## CaLaAg2As2 (space group P-3m1)
r2SCAN+SOC results
density of electronic states g(E) within roughly 0.2 eV on either side of the Fermi level: 0.347 states/eV per atom

## ordered AgZn0.5Cd0.5 (space group I-4m2)
LDA results
density of electronic states g(E) within roughly 0.2 eV on either side of the Fermi level: 0.241 states/eV per atom
average vF: 12.67 10⁵ m/s

## Y3AsS2 (space group P-3m1), on the lattice of Sc3AsS2
rev-vdW-DF2 results
density of electronic states g(E) within roughly 0.2 eV on either side of the Fermi level: 0.307 states/eV per atom

## ReRh2 (space group Cmcm)
r2SCAN+SOC results
density of electronic states g(E) within roughly 0.2 eV on either side of the Fermi level: 0.615 states/eV per atom

## PdNiBi (space group P-62m)
LDA results
remark: doubtful
density of electronic states g(E) within roughly 0.2 eV on either side of the Fermi level: 0.452 states/eV per atom

## PtGeTe (space group Pmn21)
r2SCAN+SOC results
density of electronic states g(E) within roughly 0.2 eV on either side of the Fermi level: 0.138 states/eV per atom

## IrCu2 (space group C2/m)
r2SCAN+rVV10 results
density of electronic states g(E) within roughly 0.2 eV on either side of the Fermi level: 1.103 states/eV per atom

## ZrPt2Cu (space group I4/mmm), using the TiPt2Cu cell parameters
HISS results
density of electronic states g(E) within roughly 0.2 eV on either side of the Fermi level: 0.279 states/eV per atom
average vF: 7.488 10⁵ m/s

## HfAl5 (space group Cmmm), [001] axis strained uniaxially by +1%
vdW-DF-cx results
density of electronic states g(E) within roughly 0.2 eV on either side of the Fermi level: 0.540 states/eV per atom
strain energy: 0.471 meV per atom
uniaxial stress (tension positive): 0.724 GPa

## Ta2WSi6 (space group C222)
rVV10 results
density of electronic states g(E) within roughly 0.2 eV on either side of the Fermi level: 0.278 states/eV per atom

## BaAgI5Br (space group P1)
HSE06 results
remark: doubtful: the average over energy may be far from the value at the Fermi level itself, and can even change the other way
density of electronic states g(E) within roughly 0.2 eV on either side of the Fermi level: 0.403 states/eV per atom

## NbMoCuAl3 (space group R3m)
LAK results
density of electronic states g(E) within roughly 0.2 eV on either side of the Fermi level: 0.295 states/eV per atom

## Cu2ZnSnSeTe3 (space group Cm), biaxial ε∥ = +1%, (001) plane
PBEsol results
density of electronic states g(E) within roughly 0.2 eV on either side of the Fermi level: 0.093 states/eV per atom
strain energy: 1.043 meV per atom
mean in-plane stress (negative in compression): 0.610 GPa

## ZnHf4InC2 (space group P-6m2)
PBEsol results
density of electronic states g(E) within roughly 0.2 eV on either side of the Fermi level: 0.558 states/eV per atom
arithmetic mean of the Voigt and Reuss shear moduli: 76.60 GPa
VRH-averaged elastic modulus E: 193.4 GPa
elastic stiffness c11: 282.0 GPa
elastic stiffness c12: 84.04 GPa
elastic stiffness c13: 65.32 GPa

## molybdenum triboride (space group R-3m)
BLYP results
density of electronic states g(E) within roughly 0.2 eV on either side of the Fermi level: 0.129 states/eV per atom

## Ca2ScC3 (space group Immm)
PBEsol results
density of electronic states g(E) within roughly 0.2 eV on either side of the Fermi level: 0.337 states/eV per atom
free-carrier plasma energy averaged over all directions: 3.157 eV
orientationally averaged ρλ figure of merit: 22.72 10⁻¹⁶ Ω m²

## Sc2Au2CuZnAl2 (space group P-4m2)
r2SCAN results
density of electronic states g(E) within roughly 0.2 eV on either side of the Fermi level: 0.221 states/eV per atom

## RuCuGa2 (space group P4/mmm)
LDA results
density of electronic states g(E) within roughly 0.2 eV on either side of the Fermi level: 0.496 states/eV per atom

## Ta2HfB6 (space group P6/mmm)
LDA (VWN) results
density of electronic states g(E) within roughly 0.2 eV on either side of the Fermi level: 0.257 states/eV per atom

## WNbC2 (space group Pmm2), using the WMoC2 cell parameters
r2SCAN results
density of electronic states g(E) within roughly 0.2 eV on either side of the Fermi level: 0.565 states/eV per atom
average vF: 4.012 10⁵ m/s

## NiAg2In4 (space group R-3m)
WC results
density of electronic states g(E) within roughly 0.2 eV on either side of the Fermi level: 0.435 states/eV per atom

## BaMg2Cu2 (space group I4/mmm)
BEEF-vdW results
density of electronic states g(E) within roughly 0.2 eV on either side of the Fermi level: 0.529 states/eV per atom

## V5Mo (space group P-3m1), biaxial ε∥ = +2.4%, (0001) plane
OFR2 results
density of electronic states g(E) within roughly 0.2 eV on either side of the Fermi level: 1.377 states/eV per atom
mean in-plane stress (negative in compression): 3.136 GPa

## dicalcium cuprate (space group Immm), biaxial ε∥ = +1%, (100) plane
HSE06 results
density of electronic states g(E) within roughly 0.2 eV on either side of the Fermi level: 0.088 states/eV per atom
strain energy: 2.815 meV per atom
mean in-plane stress (negative in compression): 3.556 GPa

## RuCo3Ni2 (space group P3m1)
r2SCAN+SOC results
density of electronic states g(E) within roughly 0.2 eV on either side of the Fermi level: 0.867 states/eV per atom
largest on-site spin moment: 1.911 μB
maximum magnitude of the site-projected orbital moment: 0.082 μB

## ScPd (space group Pm-3m)
BLYP results
density of electronic states g(E) within roughly 0.2 eV on either side of the Fermi level: 0.720 states/eV per atom
average vF: 5.901 10⁵ m/s

## TiVAlN (space group P-6m2), using the TiTaAlN cell parameters
r2SCAN results
density of electronic states g(E) within roughly 0.2 eV on either side of the Fermi level: 0.693 states/eV per atom

## RuAu3 (space group Cmmm)
PBEsol results
density of electronic states g(E) within roughly 0.2 eV on either side of the Fermi level: 0.743 states/eV per atom
average vF: 3.749 10⁵ m/s
arithmetic mean of the Voigt and Reuss shear moduli: 57.12 GPa
VRH-averaged elastic modulus E: 156.9 GPa
free-carrier plasma energy averaged over all directions: 5.082 eV
orientationally averaged ρλ figure of merit: 10.68 10⁻¹⁶ Ω m²

## TaRuPt4 (space group F-43m)
LDA+SOC results
density of electronic states g(E) within roughly 0.2 eV on either side of the Fermi level: 1.012 states/eV per atom
largest on-site spin moment: 0.145 μB
maximum magnitude of the site-projected orbital moment: 0.008 μB

## alpha-ThSi2-type LaGe2 (space group I41/amd), +1.5% uniaxial strain along [001]
MS2 results
remark: doubtful
density of electronic states g(E) within roughly 0.2 eV on either side of the Fermi level: 0.352 states/eV per atom

## Pd5Zn2Cu (space group I4/mmm), on the lattice of Pd5Au2Cu
r2SCAN results
remark: doubtful
density of electronic states g(E) within roughly 0.2 eV on either side of the Fermi level: 0.680 states/eV per atom

## MoPt3 (space group Pmmn)
HSE06 results
density of electronic states g(E) within roughly 0.2 eV on either side of the Fermi level: 0.535 states/eV per atom